Simulation summary

Calculations on a sheet of monoclinic GaTe [C2/m] (1 layer) with r2SCAN+D3(BJ) yield a hole mass (harmonic mean over directions) of 0.345 m_e.
Calculations on Zr8Pd5Pt3Sn2Ge2Si4 [Cm] with r2SCAN+rVV10 yield a hole mass (harmonic mean over directions) of 0.503 m_e and an energy of mixing from Zr4Pt4SnGeSi2 and Zr4Pd4SnGeSi2 in the Pm structure of -0.931 meV/atom.
With r²SCAN, we obtain for Sr2GaSiN [P21/m] (remark: doubtful: the gap is so narrow that the bands may be inverted) a hole mass (harmonic mean over directions) of 0.247 m_e.
Calculations on Ge2SeTe [Pmc21] with rev-vdW-DF2 yield a hole mass (harmonic mean over directions) of 0.290 m_e.
With r²SCAN, we obtain for K2AuAgO4 [Amm2] (remark: doubtful) a hole mass (harmonic mean over directions) of 2.607 m_e.
Calculations on chalcopyrite AgGaSe2 with HSE yield a hole mass (harmonic mean over directions) of 0.308 m_e.
With WC, we obtain for LiCu2TaSe2S2 [P2] (remark: doubtful) a hole mass (harmonic mean over directions) of 0.780 m_e.
With LDA, we obtain for a sheet of CdAlCl4 [P-1] (1 layer) (remark: doubtful) a hole mass (harmonic mean over directions) of 4.547 m_e.
With r²SCAN, we obtain for BaMgO2 [P4/nmm] (remark: doubtful) a hole mass (harmonic mean over directions) of 1.546 m_e.
With BEEF-vdW, we obtain for InAlSe2 [Cc] a hole mass (harmonic mean over directions) of 0.544 m_e.
Calculations on MgLi2SiSTe3 [Cm] with LDA (remark: doubtful) yield a hole mass (harmonic mean over directions) of 0.696 m_e.
Calculations on Hg2Zn3Te5 [R3m] with r²SCAN yield a hole mass (harmonic mean over directions) of 0.131 m_e.
Calculations on Sr2Sb2O2Te3 [C2/m] with r²SCAN yield a hole mass (harmonic mean over directions) of 0.273 m_e.
Calculations on Al5InGa2Te2Se6 [Pm] with r2SCAN+D3(BJ) yield a hole mass (harmonic mean over directions) of 0.338 m_e.
Calculations on SrMg2CrN4 [Pmn21] with GGA-PBEsol yield a hole mass (harmonic mean over directions) of 1.840 m_e, a shear modulus (Hill average) of 41.37 GPa, a Young's modulus (Hill average) of 110.1 GPa, a Poisson's ratio (Hill average) of 0.331 and a longitudinal speed of sound in a polycrystal of 6.613 km/s.
Calculations on BaAsP2 [P-1] with r²SCAN yield a hole mass (harmonic mean over directions) of 0.665 m_e, a shear modulus (Hill average) of 24.26 GPa, a Young's modulus (Hill average) of 61.38 GPa, an energy of mixing from BaP3 and BaAs3 in the C2/m structure of 12.33 meV/atom, a Poisson's ratio (Hill average) of 0.265 and a longitudinal speed of sound in a polycrystal of 4.166 km/s.